Calculated properties

optB88-vdW//r2SCAN+rVV10 predicts that the reaction [C2H3O2]* + Hf(OiPr)4 → OiPr* + [C2H3O2]Hf(OiPr)3 (Hf(OiPr)4 = tetraisopropoxohafnium) at a full inhibitor layer of acetic acid (bound by AcOH + NH2* → C2H3O2* + NH3; 4.3 per nm²) on amorphous Si3N4 with 4.3 NH2 and 4.3 NH per nm² (1.16 nm² cell) (remark: not checked against measurements; crowded by its periodic images; its edge-sharing tetrahedra may be unusually reactive; one patch of a glass that a learned potential made; the slab has a lower form) has an Ea from the adsorbed state of 2.53 eV.
HSE06-D3(BJ)//r2SCAN+rVV10 with a CCSD(T) cluster correction predicts that the reaction O-H* + MoO2Cl2 → O-MoO2Cl* + HCl (first ligand exchange) on Si0.5Ge0.5(100), with OH on each dimer's Si and H on its Ge, on alternate sides of the row (1.22 nm² cell) (remark: r2SCAN+rVV10 missed its lab check on barriers; one random arrangement of the alloy) has an activation barrier from the adsorbed state of 0.74 eV, a backward barrier from the adsorbed products of 0.75 eV and an overall activation energy, largest rise from any state to a later one, with desorption included of 0.74 eV.
HSE06-D3(BJ)//r2SCAN+rVV10 gives the etch step (*O)3SiCl + H2O(g) → (*O)3Si(OH) + HCl(g) (H2O replacing Cl) on α-cristobalite SiO2(101) surface with 4.9 single silanols/nm² (simulation box with 1.63 nm² in-plane area) (remark: r2SCAN+rVV10 missed its lab check on barriers; a higher saddle may lie on the way) an energy barrier from the adsorbed reactants to the transition state of 1.13 eV, an E(TS) − E(separated reactants) of 0.40 eV and a backward barrier from the surface-bound products of 0.96 eV.
HSE06-D3(BJ)//r2SCAN+rVV10 with a ωB97M-V cluster correction gives the reaction SiH3Cl(g) → SiH3* + Cl* (dissociative adsorption) at the two atoms of one dimer (bare Si and bare Si) on Si(001) 2x1 (rest of the surface covered with Cl) (simulation box cross-sectional area: 2.36 nm2) (remark: r2SCAN+rVV10 missed its lab check on barriers) an Ea (from the adsorbed state) of 0.33 eV, a ΔE‡ relative to separated reactants of -0.48 eV and a reverse activation barrier Ea,r of 1.97 eV.